single Ta atom on freestanding pristine monolayer 1T-HfS2, where it lands, in a periodic sheet of 48 atoms by HSE06+rVV10 on r²SCAN+rVV10 geometries => highest filled level relative to the vacuum (on the atom's side) -5.46 eV, lowest empty level relative to the vacuum (on the atom's side) -4.79 eV
the gas-phase reaction NbCl4(NEt2) → NbCl4 + NEt2 by CCSD(T)//PBE0-D3(BJ) (remark: not checked against measurements) => bond dissociation enthalpy at 298 K 261.0 kJ/mol